{"formula": "Cu", "sg": "Fm-3m, No. 225", "case": "(111) cleavage with H occupying interstitial sites on the fracture plane, 4.52 H per nm² or 1 per 4 primitive cells of the plane, neutral cell, cut between atomic planes 2.06 Å apart", "xc": "r²SCAN+rVV10 on r²SCAN geometries", "change in relaxed work of separation per H atom (bulk-to-surface segregation energy, negative if embrittling) [eV]": -0.79, "relative change in relaxed work of separation with respect to the pure crystal [%]": -15.4}
{"formula": "Al", "sg": "Fm-3m", "case": "cleavage through a sheet of interstitial H in the (111) plane, 1.61 H per nm² or 1 per 9 primitive cells of the plane, neutral cell, cut between atomic planes 2.30 Å apart", "xc": "r2SCAN", "change in relaxed work of separation per H atom (bulk-to-surface segregation energy, negative if embrittling) [eV]": -0.60, "relative change in relaxed work of separation with respect to the pure crystal [%]": -8.2}
{"formula": "Ru", "sg": "P6₃/mmc, No. 194", "case": "(0001) cleavage with H occupying interstitial sites on the fracture plane, 3.95 H per nm² or 1 per 4 primitive cells of the plane, neutral cell, cut between atomic planes 2.13 Å apart", "xc": "RPBE on rescaled r²SCAN geometries", "change in relaxed work of separation per H atom (bulk-to-surface segregation energy, negative if embrittling) [eV]": -0.92, "relative change in relaxed work of separation with respect to the pure crystal [%]": -11.7}